Computed values

At the LDA level, Ge2Sb2Se5 (P-3m1, No. 164) shows an atomic volume of 23.6 A^3/atom. According to r2SCAN, Cr3Mo3Si2 (R32, No. 155) has a DOS within ~0.4 eV of EF of 0.610 states/eV per atom.